Simulation summary

Within LC-ωPBE-D3(BJ)/SMD//B3LYP-D4, the aqueous reaction SiF3(C≡CH) + H2O → C2H2 + SiF3(OH) (in pure water, 1 M undissociated molecules, continuum solvation only) (remark: checked against only a few measurements) is found to have a Gibbs energy of reaction at 25 °C of -72.9 kJ/mol. the aqueous reaction SiF2(OH)(CH3) + H2O2 → SiF2(OH)(OCH3) + H2O (undissociated molecules at 1 mol/L in pure water, no explicit solvent) was studied in ωB97M-V/C-PCM//B3LYP-D4 (remark: checked against only a few measurements), where its Gibbs energy of reaction at 25 °C equals -317.6 kJ/mol. the reaction HF + Al(OH)₂(NHAlF₂(H₂O))(H₂O) → Al(OH)₂(NH₂)(H₂O) + AlF₃(H₂O) in water (in pure water, 1 M undissociated molecules, continuum solvation only) was studied in DLPNO-CCSD(T)/CBS//B3LYP-D4 plus ωB97M-V/SMD solvation (remark: checked against only a few measurements; the continuum hydrates HF too weakly), where its Gibbs energy of reaction at 25 °C equals -88.2 kJ/mol. the formation of HCl and SiF(SiH₃)₂(OSiH₃) from SiF(SiH₃)₃ and HOCl in aqueous solution (in pure water, 1 M undissociated molecules, continuum solvation only) was studied in DLPNO-CCSD(T)/CBS//B3LYP-D4 plus ωB97M-V/SMD solvation (remark: checked against only a few measurements), where its Gibbs energy of reaction at 25 °C equals -436.2 kJ/mol. Within ωB97M-V/C-PCM//B3LYP-D4, the aqueous reaction S(O)2(OH)(OOH) + SiH(OH)2(SiH3) → H2SO4 + SiH(OH)2(OSiH3) (undissociated molecules at 1 mol/L in pure water, no explicit solvent) (remark: checked against only a few measurements) is found to have a Gibbs energy of reaction at 25 °C of -572.7 kJ/mol. Within ωB97M-V/C-PCM//B3LYP-D4, the formation of SnF₃Cl and Sn(OH)₄ from HCl and Sn(OH)₃(OSnF₃) in aqueous solution (in pure water, 1 M undissociated molecules, continuum solvation only) (remark: checked against only a few measurements) is found to have a Gibbs energy of reaction at 25 °C of -47.5 kJ/mol. Within ωB97M-V/C-PCM//B3LYP-D4, the aqueous reaction H3PO4 + Sc(OH)2(NHScF(OH)(H2O))(H2O) → ScF(OH)(OP(O)(OH)2)(H2O) + Sc(OH)2(NH2)(H2O) (in pure water, 1 M undissociated molecules, continuum solvation only) (remark: checked against only a few measurements) is found to have a Gibbs energy of reaction at 25 °C of -85.4 kJ/mol. the aqueous reaction S(O)2(OH)(OOH) + H16OSi10 (SMILES O[SiH]1[SiH]2[SiH2][SiH]3[SiH2][SiH]([SiH2]2)[SiH2][SiH]1[SiH2]3) → H2SO4 + H16O2Si10 (SMILES O[SiH]1O[SiH]2[SiH2][SiH]3[SiH2][SiH]([SiH2]2)[SiH2][SiH]1[SiH2]3) (in pure water, 1 M undissociated molecules, continuum solvation only) was studied in DLPNO-CCSD(T)/CBS//B3LYP-D4 plus ωB97M-V/SMD solvation (remark: checked against only a few measurements), where its Gibbs energy of reaction at 25 °C equals -524.0 kJ/mol. the formation of SiF(GeH₃)₃ and H₂O from HF and Si(OH)(GeH₃)₃ in aqueous solution (in pure water, 1 M undissociated molecules, continuum solvation only) was studied in ωB97M-V/SMD//B3LYP-D4 (remark: checked against only a few measurements; the continuum hydrates HF too weakly), where its Gibbs energy of reaction at 25 °C equals -31.9 kJ/mol and its electronic energy of reaction equals -41.0 kJ/mol. Within ωB97M-V/C-PCM//B3LYP-D4, the exchange reaction Hf(OH)₃(OHfF₂(OH)) + H₃PO₄ → P(O)(OH)₂(OHfF₂(OH)) + Hf(OH)₄ in aqueous medium (in pure water, 1 M undissociated molecules, continuum solvation only) (remark: checked against only a few measurements) is found to have a Gibbs energy of reaction at 25 °C of -4.3 kJ/mol. Within LC-ωPBE-D3(BJ)/SMD//B3LYP-D4, the reaction H₂O₂ + In(OH)₂(NHInF₂(H₂O))(H₂O) → InF₂(OOH)(H₂O) + In(OH)₂(NH₂)(H₂O) in water (in pure water, 1 M undissociated molecules, continuum solvation only) (remark: checked against only a few measurements) is found to have a Gibbs energy of reaction at 25 °C of 28.4 kJ/mol. Within ωB97M-V/C-PCM//B3LYP-D4, the reaction HF + Sc(OH)₂(NHScCl₂(H₂O))(H₂O) → Sc(OH)₂(NH₂)(H₂O) + ScFCl₂(H₂O) in water (in pure water, 1 M undissociated molecules, continuum solvation only) (remark: checked against only a few measurements) is found to have a Gibbs energy of reaction at 25 °C of -93.3 kJ/mol. the formation of HCl and GeH₃(OGeH₃) from HOCl and GeH₃(GeH₃) in aqueous solution (in pure water, 1 M undissociated molecules, continuum solvation only) was studied in PBE0-D3(BJ)/SMD//B3LYP-D4 (remark: checked against only a few measurements), where its Gibbs energy of reaction at 25 °C equals -246.9 kJ/mol. the aqueous reaction SiF3(NHBH2) + H2O → BH2(NH2) + SiF3(OH) (undissociated molecules at 1 mol/L in pure water, no explicit solvent) was studied in ωB97M-V/SMD//B3LYP-D4 (remark: checked against only a few measurements), where its Gibbs energy of reaction at 25 °C equals -55.1 kJ/mol and its electronic energy of reaction equals -44.0 kJ/mol. the formation of SiH₃(OH) and Si(OH)₃(CH₂CH₂CF₃) from H₂O and Si(OH)₂(OSiH₃)(CH₂CH₂CF₃) in aqueous solution (in pure water, 1 M undissociated molecules, continuum solvation only) was studied in r²SCAN-D4/SMD//B3LYP-D4 (remark: checked against only a few measurements), where its Gibbs energy of reaction at 25 °C equals 6.4 kJ/mol. Within DLPNO-CCSD(T)/CBS//B3LYP-D4 plus ωB97M-V/SMD solvation, the formation of Si(OH)₂(ONH₂)(SiH₃) and H₂ from NH₂OH and SiH(OH)₂(SiH₃) in aqueous solution (in pure water, 1 M undissociated molecules, continuum solvation only) (remark: checked against only a few measurements) is found to have a Gibbs energy of reaction at 25 °C of -79.4 kJ/mol.